Computed values

r2SCAN+rVV10 gives monoclinic ordered K0.5Na0.5Bi (space group P21/c) an average volume per atom of 36.0 Å³/atom.
r²SCAN predicts that YPd5Be2 (space group I4/mmm) has an average volume per atom of 14.2 Å³/atom.
r²SCAN predicts that orthorhombic TiBH (space group Cmcm) has an average volume per atom of 7.9 Å³/atom.
PBEsol gives CaCuSbAs (space group P4/nmm) an average volume per atom of 21.2 Å³/atom.